{"formula": "the intermediate in the aqueous cleavage of the Si-H bond of Si(OH)2F-H by HF", "case": "3 further explicit waters, etchant at 1 mol/L, associative path; at this point: adduct", "xc": "B3LYP-D4/C-PCM", "d(Si–H) for the bond to the leaving group [Å]": 1.476}
{"formula": "transition state in the aqueous cleavage of the Si-H bond of Si(SiH3)(SnH3)(OH)-H (a cluster model of SiGeSn) by HF2⁻", "case": "3 further explicit waters, etchant at 1 mol/L, direct path with no adduct; at this point: Si-F forms, Si-H breaks and 3 H transfers", "xc": "B3LYP-D4/C-PCM", "d(Si–H) for the bond to the leaving group [Å]": 2.053, "magnitude of the unstable-mode frequency [cm-1]": 774, "length of the forming Si–F bond [Å]": 1.722, "entering group–reaction centre–leaving group angle [deg]": 176}
{"formula": "first transition state in the aqueous oxidation of the Si-H bond of Si(GeH3)2(OH)-H (a cluster model of SiGe) by peracetic acid", "case": "3 further explicit waters, etchant at 1 mol/L, multistep oxidation; at this point: Si-O forms and 2 H transfers", "xc": "B3LYP-D4/C-PCM", "d(Si–H) for the bond to the leaving group [Å]": 1.487, "magnitude of the unstable-mode frequency [cm-1]": 557, "length of the forming Si–O bond [Å]": 2.012, "entering group–reaction centre–leaving group angle [deg]": 76}
{"formula": "gaseous Si2H5⁻", "case": "singlet, anion of: disilanyl radical", "xc": "ωB97X-D3(BJ)", "center-to-ligand Si-H separation [Å]": 1.534, "R_Si–Si [Å]": 2.346, "H-Si-H angle (at the central atom) [degrees]": 95, "H-Si-Si angle (at the central atom) [degrees]": 93}